First-principles data

Crystal	Symmetry	System	Method	Remark	Result
Pt5Cu4	P1	Au substituting for Cu (site 1 of 4), 1 in 16	BEEF-vdW	-	density of states within about 0.4 eV of the Fermi energy 0.809 states/eV per atom
Ti6Ni7Al16	Fm-3m	Fe substituting for Ni (site 1 of 2), 1 in 7	DFT (r2SCAN)	-	density of states within about 0.4 eV of the Fermi energy 0.458 states/eV per atom
Ti3Ir2Sn3	P-62m, hexagonal	Hf(Ti), 1/9 substitution	r2SCAN+SOC	-	density of states within about 0.4 eV of the Fermi energy 0.675 states/eV per atom
ScRuSi	P-62m, hexagonal	Ga(Si) (9-fold site), 1/9 substitution	hybrid DFT (HSE06)	-	density of states within about 0.4 eV of the Fermi energy 0.122 states/eV per atom
HfZrIr3W	R3m	-	r2SCAN+D3(BJ)	-	density of states within about 0.4 eV of the Fermi energy 0.711 states/eV per atom
Sc4Zr5	I4/mmm, tetragonal	-	hybrid DFT (HSE06)	-	density of states within about 0.4 eV of the Fermi energy 1.014 states/eV per atom
Zr3CN2	P-6m2, hexagonal	P(N) (site 1 of 2), 1/12 substitution	BEEF-vdW	doubtful: the average over energy may be far from the value at the Fermi level itself, and can even change the other way	density of states within about 0.4 eV of the Fermi energy 0.283 states/eV per atom
La2Pd3NiGa2	P3m1, trigonal	Sr(La) (14-fold site), 1/8 substitution	HISS	-	density of states within about 0.4 eV of the Fermi energy 0.436 states/eV per atom
Sc3Zn2Ga	P4/mmm, tetragonal	Sc(Zn)[0], supercell of 24 atoms	hybrid DFT (HSE06)	-	density of states within about 0.4 eV of the Fermi energy 0.668 states/eV per atom
V2NAs	P6_3/mmc, hexagonal	-	DFT (LDA)	-	density of states within about 0.4 eV of the Fermi energy 0.785 states/eV per atom
La4Ni3Pb4	R3, rhombohedral	Sr(La) (7-fold site), 1/12 substitution	optB88-vdW	-	density of states within about 0.4 eV of the Fermi energy 0.755 states/eV per atom
Al2AsSb	Cm	neutral Al vacancy (next to 1 Al, 2 As and 4 Sb), 32-atom cell	DFT (r2SCAN)	-	density of states within about 0.4 eV of the Fermi energy 0.301 states/eV per atom
IrPt4Pd3	C2/m, monoclinic	Ag(Pd) (next to 4 Pd and 8 Pt), 1/12 substitution	DFT (r2SCAN)	-	density of states within about 0.4 eV of the Fermi energy 1.340 states/eV per atom
beta-diuranium trinitride	-	P(N) (4-fold site), 1/18 substitution	DFT (PBEsol)	-	density of states within about 0.4 eV of the Fermi energy 1.327 states/eV per atom; DOS spin polarization near EF 60.40 %; total spin moment per cell 17.93 Bohr magnetons; largest atomic spin magnetic moment 1.200 Bohr magnetons
Mg2NiAu4	I4/mmm	Li substituting for Ni, 1 in 4	DFT (r2SCAN)	-	density of states within about 0.4 eV of the Fermi energy 0.320 states/eV per atom
BaIrIn4	Pmma, orthorhombic	Al(In) (next to 2 Ir), 1/16 substitution	DFT (r2SCAN)	-	density of states within about 0.4 eV of the Fermi energy 0.342 states/eV per atom